Formula	Functional	Remark	Shortest bond from adsorbate C to surface Ti [Å]	Shortest bond from adsorbate N to surface Ti [Å]	Shortest bond from adsorbate H to surface Ti [Å]	C-N bond length within the adsorbate [Å]
CNH/Ti₅Si₃(0001) with mixed Si/Ti termination	rev-vdW-DF2	the program warned about an electronic state; an adsorbed atom has sunk below the surface	2.14	1.96	2.02	1.53